## Al$_{3}$BiO$_{6}$ (space group #146), $\mathrm{Sn_{Bi}}$, 1 out of 4
PBEsol+D3 results
remark: doubtful: it includes the strain energy of another functional's geometry
energy of substitution: 0.08 eV

## RbKAl2F8 (space group Cmmm), Si substituting for Al, 1 in 4
r²SCAN results
remark: doubtful: it includes the strain energy of another functional's geometry
energy of substitution: 6.59 eV

## rock-salt PbSe, $\mathrm{As_{Se}}$, 1 out of 16
r²SCAN results
energy of substitution: 1.79 eV

## Al$_{12}$CuRu (space group #38), $\mathrm{Cd_{Al}}$ (next to 9 Al and 2 Ru), 1 out of 48
GGA-PBEsol results
energy of substitution: 0.45 eV

## PtSeTe (space group #164), $\mathrm{Fe_{Pt}}$ (next to 6 Te), 1 out of 8
GGA-PBE results
energy of substitution: 0.80 eV

## SnTiS$_{3}$Se (space group #156), $\mathrm{N_{S}}$ (site 1 of 3), biaxial ε$_{∥}$ = +1.6% on (0001), doping level 1/12
PBE+D3(BJ) results
energy of substitution: 2.80 eV

## Pd$_{2}$BaP$_{2}$ (space group #69), $\mathrm{As_{P}}$ (4-fold site), 1 out of 12
GGA-PBEsol results
energy of substitution: 0.15 eV

## A15 Mo3Si (space group Pm-3n), As substituting for Si, 1 in 8
MACE-MPA-0 (machine-learned potential) results
energy of substitution: 1.29 eV